We ran HISS on a sheet of vanadium(V) oxyfluoride and found that its calculated widest gap in the density of states around E$_F$ is 6.684 eV and its calculated energy separation between the highest filled and lowest empty states is 6.684 eV.
We ran DD-RSH-CAM on silver-site gadolinium in rhombohedral silver fulminate (AgNCO) (doped with 8.33% gadolinium) and found that its calculated widest gap in the density of states around E$_F$ is 2.720 eV, its calculated energy separation between the highest filled and lowest empty states is 2.402 eV, its net magnetic moment of the simulation cell (spin only) is 7 μB and its maximum spin magnetic moment on a single atom is 7.032 μB.